amorphous SiO2 with 4.1 OH per nm², C atom (in CO2; bonded to 2 O, and to O of the surface) of reacted CO2 (inserted into a surface Si-O bond), coverage 0.69 per nm²; HSE06 ΔSCF on r2SCAN+rVV10 geometries (remark: its lab check passed, but had no case like this; one small patch, and a learned potential made the glass; the surface is metastable, as it has a lower form; other products may be lower; less sure, as electrons probably drifted into a level that the hole pulls down); C 1s core-electron binding energy (CEBE) from the adsorbate-free substrate's vacuum level on a scale anchored to one measured line 297.01 eV
a-InGaZnO4 obtained at a quenching rate of 3 K ps⁻¹, O atom (neighbours Ga at 1.81 Å (which has 4 O), Zn at 1.89 Å (3 O), Zn at 1.97 Å (4 O); 2.97 Å from the defect) at an O vacancy holding one H (charge +1; as H on metal; the missing O was bonded to 2 Ga and 2 Zn; nearest metals Zn at 1.6 Å, Zn at 2.2 Å, Ga at 2.3 Å, Ga at 2.6 Å and Ga at 3.5 Å); HSE06 on r2SCAN geometries (remark: such values missed their lab check; a learned potential made the glass); ¹⁷O quadrupole coupling C_Q (eQV_zz/h) 5.04 MHz; asymmetry η_Q of the quadrupole coupling tensor 0.31